Compound	Functional	Remark	ΔE$_{ads}$ from the free atom (negative = exothermic) [eV]
single Mo atom adsorbed on the Cu(111) surface at 1/4 ML Cl coverage	r2SCAN+rVV10	this method missed its lab check on metal adatoms; the adatom is metastable, as it's lower once it enters or rearranges the surface; functionals disagree on its spin; the added element's arrangement is assumed	-3.880
single Cu adatom on Mo(110) with Au in a quarter of its top layer	PBEsol	the same calculation in r2SCAN+rVV10 missed its lab check on metal adatoms; the added element's arrangement is assumed	-3.737
single Ru adatom on Ta(110) with Mo in a quarter of its top layer	r2SCAN+rVV10	this method missed its lab check on metal adatoms; the added element's arrangement is assumed	-6.761
isolated Ru adatom on Ru(0001) biaxially compressed by 3%	r2SCAN+rVV10	this method missed its lab check on metal adatoms; functionals disagree on its spin	-5.052
a single Co adatom on TiN(111), with a full layer of O in the places of the next N	rev-vdW-DF2	the same calculation in r2SCAN+rVV10 missed its lab check on metal adatoms; an idealized termination	-2.845
a single Bi adatom on Co(0001)	RPBE	the same calculation in r2SCAN+rVV10 missed its lab check on metal adatoms	-2.969
single Mo adatom on one layer of pseudomorphic Au on W(110)	r2SCAN+rVV10	this method missed its lab check on metal adatoms; the added element's arrangement is assumed	-2.747
one ruthenium adatom on a 1×1 commensurate platinum overlayer two atomic layers thick on Ir(111)	RPBE	the same calculation in r2SCAN+rVV10 missed its lab check on metal adatoms; the added element's arrangement is assumed	-3.597
lone Cu adatom on H/Si(111) with every first-layer Si atom bearing one H	rev-vdW-DF2	the same calculation in r2SCAN+rVV10 missed its lab check on metal adatoms; the adatom is metastable, as it's lower once it enters or rearranges the surface	-1.091
isolated Au adatom on Au(111) biaxially compressed by 3%	r2SCAN+rVV10	this method missed its lab check on metal adatoms	-2.855
isolated Ir(ads) on biaxially strained Rh(111) (ε = −3%, compressive)	RPBE	the same calculation in r2SCAN+rVV10 missed its lab check on metal adatoms; functionals disagree on its spin	-4.381